DFT results

AlNb8 (#69), neutral vacant aluminum site, periodic cell with 36 atoms by DFT (PBEsol) → average DOS within approximately ±0.4 eV of the Fermi level 1.103 states/eV per atom
Cd2OS (#8), (010)-oriented surface, 3.9 Å thick layer by HISS (remark: doubtful: it includes the strain energy of another functional's geometry) → E_surf 0.4 J m⁻²